Calculated properties

Formula, Case, Method, Remark, Result
first intermediate in the aqueous cleavage of the Si-N bond of Si(NHSiH3)2F-NHSiH3 (a cluster model of silicon nitride) by HF with HCl, "3 further explicit waters, etchant at 1 mol/L, its parts already together, associative path; at this point: adduct", B3LYP-D4/C-PCM, -, d(Si–N) for the bond to the leaving group 1.876 angstrom
"(Zn, Zr)-codoped w-GaN with Zn on 8.33% and Zr on 8.33% of cation sites", "(0001) layer biaxially strained by -2%, one quasi-random Ga40Zn4Zr4N48 structure, one polar domain", LDA, not checked against measurements, "piezoelectric stress coefficient e33 0.90 C/m2; piezoelectric stress coefficient e31 -0.71 C/m2; piezoelectric stress coefficient e15 -0.43 C/m2; e31,f -1.00 C/m2"